Computed values

MEAM (force field) predicts that Ni₃Co₄Fe₇ (space group P4/mmm) (at 4 gigapascals) has a volume of 11.4 Å³ per atom.
PET-OMat-S+D3(BJ) (machine-learned potential) predicts that Cu₇AgO₄ (space group R3̄m) (uniaxial strain ∥ [11̄00]: -3%) has a volume of 13.1 Å³ per atom.